{"compound": "the reaction RuO2* → RuO* + O* on Ru(0001) precovered with 3.9 CO per nm²", "system": "1.02 nm² cell", "method": "RPBE//rev-vdW-DF2", "remark": "this method puts whole depositions too far uphill", "reaction energy with each species adsorbed separately [eV]": -0.18}
{"compound": "the reaction AlClI* → AlI* + Cl* on Al-terminated Al3Ta(110)", "method": "rev-vdW-DF2", "remark": "this method missed its lab check", "activation energy from the adsorbed reactant [eV]": 0.49}
{"compound": "addition channel of the gas-phase MoOCl3 + SiH4 reaction leading to MoH(SiH3O)Cl3", "method": "transition-state theory with Eckart tunneling on PBE0-D3(BJ)//ωB97X-D3(BJ)", "remark": "not checked against measurements; may be far slower at low pressure", "log10 k_HPL at 100 °C (k in cm³/molecule/s)": -22.6, "log10 k_HPL at 200 °C (k in cm³/molecule/s)": -20.7, "log10 k_HPL at 300 °C (k in cm³/molecule/s)": -19.5, "log10 k_HPL at 400 °C (k in cm³/molecule/s)": -18.6}
{"compound": "S on Zr's site in free-standing monolayer 1T-ZrS2", "method": "dielectric-dependent range-separated hybrid r2SCAN", "remark": "one charge is never the lowest in HSE06 (negative U); such values missed their lab check", "charge-state transition level (0/−) referenced to the VBM [eV]": 2.28, "charge-state transition level (0/−) under the CBM [eV]": 0.58, "Fermi-level position of the 0/-1 charge-state transition, with the vacuum level as zero [eV]": -5.23, "charge-state transition level (−/2−) referenced to the VBM [eV]": 2.12, "charge-state transition level (−/2−) under the CBM [eV]": 0.74, "Fermi-level position of the -1/-2 charge-state transition, with the vacuum level as zero [eV]": -5.39}
{"compound": "gallium mononitride (GaN)", "system": "W-for-Ga substitution, q = +3, defect density 1×10²⁰ cm⁻³, RTA at 300 K, without phonon-carrier scattering", "method": "r2SCAN + T-matrix and Boltzmann transport", "remark": "this method missed its lab check on dopants that give free carriers; the defect's scattering is probably a little low", "frequency below which phonons carry 50% of the heat [THz]": 1.7, "Λph at 50% cumulative κph [nm]": 1100}
{"compound": "alpha-gallium sesquioxide", "space_group": "R-3c", "system": "Na-for-Ga substitution, q = -2, without phonon-carrier scattering, orientational average", "method": "r2SCAN + T-matrix and Boltzmann transport", "remark": "this method missed its lab check on dopants that give free carriers; the defect's scattering is probably a little low", "lattice thermal conductivity at 300 K for a defect concentration of 1 × 10¹⁷ cm⁻³ [W/m-K]": 16.3, "κL at 300 K with 1 × 10¹⁸ defects/cm³ [W/m-K]": 16.3, "lattice thermal conductivity κl (300 K, 1e19 defects/cm³) [W/m-K]": 16.2, "lattice thermal conductivity at 300 K for a defect concentration of 1 × 10²⁰ cm⁻³ [W/m-K]": 15.2, "lattice thermal conductivity at 300 K for a defect concentration of 1 × 10²¹ cm⁻³ [W/m-K]": 10.7}
{"compound": "FSG (SiOF) with 7 at.% F (modeled as Si36F8O68)", "system": "reaction Si-O + NH3 → Si-NH2 + H-O of one molecule with one Si-O bond, encounter complex before reaction at one typical 1.62 Å bond, first shell of attacked Si: 4 O, of departing O: 2 Si, angle at O 150°", "method": "r2SCAN+rVV10", "remark": "the glass is a bond-switching model", "q_Bader(attacked Si) [e]": 3.28, "QTAIM charge of the leaving O atom [e]": -1.64, "AIM charge on the nitrogen atom from the reactant molecule [e]": -1.19, "transferred-H Bader charge [e]": 0.39}
{"compound": "CpH adsorbed on Ni/Si-terminated NiSi(010) (axes b < a < c)", "method": "optB88-vdW//rev-vdW-DF2", "remark": "the same calculation in rev-vdW-DF2 missed its lab check on binding energies", "Gibbs adsorption energy within the harmonic approximation at 200 °C and 10 Pa [eV]": -0.78, "Gibbs adsorption energy within the harmonic approximation at 300 °C and 10 Pa [eV]": -0.48, "Gibbs adsorption energy within the harmonic approximation at 400 °C and 10 Pa [eV]": -0.19}
{"compound": "MgO", "space_group": "Fm-3m", "system": "recoiling O atom, bonded to 6 Mg, 184-atom cell at 0 K, kicked along [0.2 -0.44 1], 26° from pointing at a bonded neighbour, on a line that passes 0.8 Å from the Mg atom 4.6 Å ahead, one trajectory after a recoil of 42.8 eV", "method": "r2SCAN molecular dynamics", "PKA displacement magnitude Δr(t = 27.8 fs) [Å]": 3.37, "PKA displacement magnitude Δr(t = 41.82 fs) [Å]": 3.51, "PKA displacement magnitude Δr(t = 63.94 fs) [Å]": 3.13, "PKA displacement magnitude Δr(t = 92.26 fs) [Å]": 2.98, "PKA displacement magnitude Δr(t = 139.24 fs) [Å]": 2.73, "PKA displacement magnitude Δr(t = 210.95 fs) [Å]": 2.84}
{"compound": "molybdenum (Mo)", "space_group": "Im-3m", "system": "substrate-free layer, 3 nm thick, parallel to the (111) plane, d = 33 ML, current parallel to [10-1], T = 300 K", "method": "r2SCAN", "remark": "not checked against measurements", "ballistic electrical conductance per unit width with a rigid -0.2 eV shift of the Fermi level [G₀/nm]": 20.8, "ballistic electrical conductance per unit width with a rigid -0.1 eV shift of the Fermi level [G₀/nm]": 19.3, "ballistic electrical conductance per unit width with a rigid +0.1 eV shift of the Fermi level [G₀/nm]": 19.9, "ballistic electrical conductance per unit width with a rigid +0.2 eV shift of the Fermi level [G₀/nm]": 20.9}
{"compound": "gaseous MoSCl2", "system": "name: dichlorosulfidomolybdenum", "method": "CCSD(T)//ωB97X-D3(BJ)", "remark": "not checked against measurements", "vertical ionization energy [eV]": 8.87, "ionization energy (adiabatic) [eV]": 8.68, "vertical electron affinity EA_v [eV]": 2.11, "adiabatic electron affinity (AEA) [eV]": 2.44}
{"compound": "lithium metaniobate (LiNbO3)", "space_group": "R3c", "system": "LiNbO3-type, uniaxial tension along [2-1-13], other stress components relaxed", "method": "PBEsol", "remark": "not checked against measurements", "engineering tensile strain at peak stress [%]": 8.7}
{"compound": "amorphous indium gallium zinc oxide with an atomic ratio of In:Ga:Zn = 2:1:2", "system": "In atom (neighbours O at 2.12, 2.16, 2.18, 2.19, 2.20 and 2.24 Å; nearest metal In at 3.14 Å; 5.31 Å from the defect) at an O vacancy (charge +1; the missing O was bonded to 1 In and 3 Zn; nearest metals In at 2.2 Å, Zn at 2.2 Å, Zn at 2.3 Å, Zn at 2.5 Å and Zn at 3.7 Å)", "method": "HSE06 on r2SCAN geometries", "remark": "not checked against measurements; a learned potential made the glass; it may ionize in a larger cell; this method's Ga and In couplings were 30 to 70% too small in two measured radicals; the isotropic part lacks core polarization; this form is never the stable one in HSE06", "isotropic part of the ¹¹⁵In hyperfine tensor [MHz]": 98.0, "weakest principal hyperfine coupling to the indium-115 nucleus [MHz]": 98.0, "second-strongest principal hyperfine coupling to the indium-115 nucleus [MHz]": 98.0, "principal ¹¹⁵In hyperfine coupling constant of greatest magnitude [MHz]": 99.0}
{"compound": "low-density amorphous InGaZnO4 (4.75 g/cm³)", "system": "O atom (neighbours In at 2.07 Å (which has 5 O), In at 2.15 Å (6 O), In at 2.17 Å (4 O), In at 2.27 Å (6 O); 2.79 Å from the defect) at an O vacancy (charge +1; the missing O was bonded to 3 In; nearest metals In at 2.0 Å, In at 2.2 Å, In at 2.3 Å, Ga at 3.3 Å and Ga at 3.7 Å)", "method": "r2SCAN", "remark": "a learned potential made the glass; this form is never the stable one in HSE06", "Ns↑ − Ns↓ in the atom's PAW sphere [electrons]": 0.009, "atomic p spin population (PAW sphere) [electrons]": 0.078}
{"compound": "aqueous conversion of [Sb(C5H7O2)(OH)2] (seesaw, singlet, ligand bound by 2 carbonyl O) to [Sb(C5H7O2)(OH)2(H2O)] (square pyramidal, singlet, ligand bound by 2 carbonyl O)", "system": "balanced by liquid water; ligand, in any protonation state: acetylacetonate", "method": "PBE0-D3(BJ)/SMD//B3LYP-D4 with no outer waters", "remark": "not checked against measurements", "change in standard Gibbs free energy at 25 °C [kJ mol⁻¹]": 14.7}
{"compound": "AP-stacked bilayer PtS2 along the sliding path from AbC AcB to AbC BaC", "system": "out-of-plane pressure of 1 GPa, stacking labeled bottom to top, anions in uppercase", "method": "rev-vdW-DF2", "remark": "not checked against measurements; sensitive to the choice of valence shells", "shear domain wall energy γDW from the Frenkel-Kontorova model [eV/nm]": 1.073, "line energy of a tensile domain wall in the Frenkel-Kontorova model [eV/nm]": 1.784, "tensile domain wall thickness in the FK model [nm]": 4.22}
{"compound": "gaseous ZrCl3(O2CH)", "system": "name: trichloro(formato)zirconium", "method": "ωB97M-V without VV10//ωB97X-D3(BJ)", "permanent dipole moment (PDM) [D]": 3.04}
{"compound": "amorphous indium gallium zinc oxide with an atomic ratio of In:Ga:Zn = 1:2:1", "system": "O atom (bonded to 1 In, 1 Ga and 2 Zn at 1.94 to 2.35 Å), sample 1, generated by quenching, no defect introduced", "method": "r2SCAN", "remark": "such values missed their lab check; a learned potential made the glass", "¹⁷O quadrupole coupling constant (C_Q) [MHz]": -2.48, "quadrupolar asymmetry parameter ηQ": 0.81}
{"compound": "amorphous indium gallium zinc oxide with an atomic ratio of In:Ga:Zn = 3:1:1", "system": "O atom (neighbours In at 2.11 Å (which has 6 O), In at 2.13 Å (4 O), In at 2.26 Å (5 O); 2.68 Å from the defect) at an O vacancy (charge +1; the missing O was bonded to 3 In; nearest metals In at 2.1 Å, In at 2.1 Å, In at 2.1 Å, Ga at 3.5 Å and In at 3.8 Å)", "method": "r2SCAN", "remark": "not checked against measurements; a learned potential made the glass; this form is never the stable one in HSE06", "isotropic hyperfine interaction constant of the ¹⁷O nucleus [MHz]": -72.0, "principal value of A(¹⁷O) with the smallest magnitude [MHz]": -58.0, "intermediate-magnitude ¹⁷O A-tensor principal component [MHz]": -59.0, "principal value of A(¹⁷O) with the largest magnitude [MHz]": -100}
{"compound": "otherwise clean Si(001)-2×1 with one Sb atom as the first atom's dimer partner", "system": "reaction Cl* + H* → HCl(g) (recombinative desorption) at neighbouring atoms of two dimers in one row (Si-Cl and Si-H), A = 2.36 nm² per surface cell", "method": "r2SCAN+rVV10", "ZPE correction to the reaction energy, with separated products as the final state [eV]": -0.08}
{"compound": "gaseous SnMe(OH)3", "system": "name: trihydroxo(methyl)tin", "method": "ωB97X-D3(BJ)", "energy of zero-point vibrations [eV]": 2.074}
{"compound": "gas-phase dissociation Ir(C5Me5)(C2H4)2 → Ir(C2H4)2 + C5Me5", "method": "ωB97M-V//ωB97X-D3(BJ)", "remark": "not checked against measurements", "bond dissociation energy at 0 K [eV]": 3.89}
{"compound": "the gas-phase dissociative electron attachment e⁻ + MnMe(CO)4 → Mn(CO)4⁻ + CH3", "method": "B2GP-PLYP-D3(BJ)//ωB97X-D3(BJ)", "remark": "not checked against measurements", "thermodynamic energy threshold E_thr at 0 K [eV]": -1.00}
{"compound": "bare TiN(100) surface relative to an amorphous Si3N4 surface with NH2 and NH densities of 4.3 and 4.3 nm⁻²", "system": "initial uptake of bis(cyclopentadienyl)ruthenium after the inhibitor butanethiol (100 Pa; a layer with a one-molecule gap in each cell wherever it stays), 10 Pa precursor partial pressure", "method": "transition-state theory on rev-vdW-DF2//r2SCAN+rVV10 (no better than guessing on published processes)", "remark": "this method missed its lab check on sticking probabilities; first steps on ideal surfaces, not a film's selectivity; one patch of a glass that a learned potential made; the limits are for a further step that takes 1 s or no time; the slab has a lower form; this approach missed its lab check on selectivity; uptake on TiN(100) may be too low", "lower limit of the base-10 logarithm of the rate of uptake on TiN(100) relative to that on Si3N4 at 150 °C": -23.0, "lower limit of the base-10 logarithm of the rate of uptake on TiN(100) relative to that on Si3N4 at 250 °C": -18.7, "lower limit of the base-10 logarithm of the rate of uptake on TiN(100) relative to that on Si3N4 at 350 °C": -15.5, "log10 of the TiN(100)/Si3N4 uptake rate ratio, upper limit, at 150 °C": -19.3, "log10 of the TiN(100)/Si3N4 uptake rate ratio, upper limit, at 250 °C": -15.5, "log10 of the TiN(100)/Si3N4 uptake rate ratio, upper limit, at 350 °C": -12.8}
{"compound": "4-layer stack of InSe in AbbA BaaB AccA CaaC stacking", "system": "site letters run upward through the stack, cations lowercase and anions uppercase", "method": "r2SCAN+rVV10", "interlayer spacing between layers 1 and 2 from the bottom (nearest atomic planes) [Å]": 3.161, "interlayer spacing between layers 2 and 3 from the bottom (nearest atomic planes) [Å]": 3.115, "interlayer spacing between layers 3 and 4 from the bottom (nearest atomic planes) [Å]": 3.161}
{"compound": "amorphous indium gallium zinc oxide with an atomic ratio of In:Ga:Zn = 1:3:6", "system": "O atom (neighbours Zn at 1.96 Å (which has 4 O), In at 2.05 Å (5 O), Zn at 2.09 Å (5 O), Zn at 2.27 Å (4 O); 2.55 Å from the defect) at interstitial H (charge -1; as H on metal; nearest metals Zn at 1.6 Å, Zn at 1.7 Å, Ga at 2.3 Å, Zn at 2.8 Å and In at 3.1 Å)", "method": "LAK ΔSCF on r2SCAN geometries", "remark": "not checked against measurements; a learned potential made the glass; usually not the lowest form at this charge; without the cell's charged background, about 0.2 eV higher per unit of positive charge", "O 1s core-level binding energy shift relative to the O average in the defect-free film [eV]": -0.34}
{"compound": "(0001)-oriented 4H-SiC with an otherwise H-saturated surface", "system": "reaction Br* + H* → HBr(g) (recombinative desorption) at two neighbouring top atoms (Si-Br and Si-H), in-plane supercell area of 0.98 nm²", "method": "r2SCAN+rVV10", "zero-point correction to the reaction energy (to the separated products) [eV]": -0.12}
{"compound": "clean (110) facet of W", "system": "full inhibitor layer of 2,2,6,6-tetramethyl-3,5-heptanedione (enol) (bound by Hthd → C11H19O2* + ½ H2), 1.48 nm² supercell, coverage of 1.3 molecules/nm²", "method": "RPBE//r2SCAN+rVV10", "remark": "r2SCAN+rVV10 missed its lab check on layers' densities and losses; this form may be reached only by further steps", "mean ΔEr per molecule [eV]": -0.35, "adsorption reaction energy of the weakest-bound molecule in the layer (negative = exothermic) [eV]": -0.21}
{"compound": "C2H5 bound to the (001) face of β-Mo2N terminated by both molybdenum and nitrogen", "method": "rev-vdW-DF2", "remark": "this method missed its lab check", "formation energy w.r.t. CH4(g) + H2(g) [eV]": 0.75}
{"compound": "the reaction CH2* → CH* + H* on Ni(111)", "method": "r2SCAN+rVV10//rev-vdW-DF2", "remark": "not checked against measurements", "reaction energy with each species adsorbed separately [eV]": -0.29}
{"compound": "single Ru atom adsorbed on clean TiC(100)", "method": "r2SCAN+rVV10", "closest C separation at the diffusion saddle point (lowest-barrier hop) [Å]": 1.86, "adatom height at the transition state of the easiest hop, relative to the clean surface's outermost atom [Å]": 1.75, "Bader partial charge at the lowest-barrier hop's transition state [e]": -0.03, "adatom spin moment magnitude (Hirshfeld) at the lowest-barrier hopping saddle point [μ_B]": 1.92}
{"compound": "amorphous SiO2 with a methylated surface, used as a model of SiOCH, having 2.8 Si-CH3 and 1.4 OH per square nanometer", "system": "reaction C-H* + RuO4 → C-(RuO4·H)*, A = 1.45 nm² per cell", "method": "rev-vdW-DF2//r2SCAN+rVV10", "remark": "r2SCAN+rVV10 missed its lab check on barriers; one patch of a glass that a learned potential made; the slab may have a lower form", "transition-state level, with the zero of energy at the separated reactants [eV]": 0.83}